With HSE06, we obtain for a neutral O vacancy (3-fold site) in Ba2LaZrO6 [#12] (supercell size: 30 atoms) an average DOS within approximately ±0.4 eV of the Fermi level of 0.622 states/eV per atom.
Calculations on a neutral Mo vacancy in ZrWMo2S8 [#187] (supercell size: 36 atoms) with GFN1-xTB (tight binding) (remark: doubtful: it relaxed to a cell whose proportions differ from the given one's by over 8%) yield an average DOS within approximately ±0.4 eV of the Fermi level of 0.279 states/eV per atom.
Calculations on Zr incorporated on the W sublattice (15-fold site) in W5Si3 [#15] (1-in-20 replacement) with PBEsol yield an average DOS within approximately ±0.4 eV of the Fermi level of 0.520 states/eV per atom.
With r2SCAN+D3(BJ), we obtain for Mg incorporated on the Pt sublattice in 1T-PtSe2 [#164] (1-in-9 replacement) an average DOS within approximately ±0.4 eV of the Fermi level of 0.257 states/eV per atom.